* ZrIr$_{4}$Zn$_{2}$Ge (space group P4/mmm, No. 123): r2SCAN bulk modulus B 233 GPa
* Ti$_{6}$Sb$_{2}$S (space group P$\bar{6}$2m, No. 189): r2SCAN bulk modulus B 131 GPa
* ScCr$_{6}$Si$_{6}$ (space group P6/mmm, No. 191): r2SCAN bulk modulus B 205 GPa
* Li$_{4}$WO$_{5}$ (space group P$\bar{1}$, No. 2): r2SCAN bulk modulus B 94 GPa
* orthorhombic YbAlO$_{3}$: r2SCAN bulk modulus B 217 GPa
* Ac$_{2}$O$_{2}$Te (space group I4/mmm, No. 139): r2SCAN bulk modulus B 65 GPa
* LiCu$_{2}$Si (space group Fm$\bar{3}$m, No. 225): r2SCAN bulk modulus B 117 GPa
* Ca$_{4}$Cu$_{3}$Ag (space group Pmm2, No. 25): r2SCAN bulk modulus B 40 GPa
* ordered VI$_{1.5}$Br$_{0.5}$ (space group C2/m, No. 12): r2SCAN+U+rVV10 bulk modulus B 19 GPa
* YHfGe$_{4}$ (space group Amm2, No. 38): r2SCAN bulk modulus B 97 GPa
* Sc$_{3}$Ni$_{2}$PdGa$_{3}$ (space group P$\bar{6}$2m, No. 189): r2SCAN bulk modulus B 120 GPa
* Nb3AuC2 (space group P63/mmc): r2SCAN bulk modulus B 226 GPa
* Zr$_{3}$Se$_{4}$ (space group P6$_{3}$/m, No. 176): r2SCAN+rVV10 bulk modulus B 64 GPa
* B2 YbAu: r2SCAN bulk modulus B 74 GPa
* LaNiRhGa (space group R3m, No. 160): r2SCAN bulk modulus B 86 GPa
* Mg$_{3}$Pt$_{2}$ (space group Immm, No. 71): r2SCAN bulk modulus B 100 GPa
* Zr$_{3}$Pd$_{12}$Ag (space group P4/mmm, No. 123): r2SCAN bulk modulus B 173 GPa
* Li4Al3Ge3O12I (space group P-43n): r2SCAN bulk modulus B 57 GPa
* K2NiF4-type SrLaCoO$_{4}$ (space group I4mm, No. 107): r2SCAN+U bulk modulus B 162 GPa
* Y$_{3}$Mg$_{3}$Pt$_{2}$Cu (space group P$\bar{6}$2m, No. 189): r2SCAN bulk modulus B 81 GPa
* CaScPt$_{2}$Ga (space group I$\bar{4}$m2, No. 119): r2SCAN bulk modulus B 104 GPa
* Ba$_{2}$ZnScSe$_{5}$ (space group Cmc2$_{1}$, No. 36): r2SCAN+rVV10 bulk modulus B 42 GPa
* Ir$_{4}$Au$_{2}$B$_{3}$ (space group Amm2, No. 38): r2SCAN bulk modulus B 249 GPa
* Ti10GeSb6 (space group P-31m): r2SCAN bulk modulus B 123 GPa
* Ca$_{5}$Mg$_{4}$Ag (space group P4/mmm, No. 123): r2SCAN bulk modulus B 29 GPa
* Ba4N12Te (space group R-3): r2SCAN bulk modulus B 32 GPa
* NiRh$_{4}$Pt$_{4}$ (space group I4/mmm, No. 139): r2SCAN bulk modulus B 251 GPa
* Al$_{2}$GeTe (space group I$\bar{4}$2d, No. 122): r2SCAN+rVV10 bulk modulus B 57 GPa
* Na$_{3}$AuIn$_{2}$ (space group Fd$\bar{3}$m, No. 227): r2SCAN bulk modulus B 30 GPa
* SrSc$_{5}$Al$_{3}$ (space group P6$_{3}$/mcm, No. 193): r2SCAN bulk modulus B 60 GPa
* Sc4CS3 (space group I4/mmm): r2SCAN bulk modulus B 111 GPa
* HfRh$_{2}$Pt (space group P4/mmm, No. 123): r2SCAN bulk modulus B 247 GPa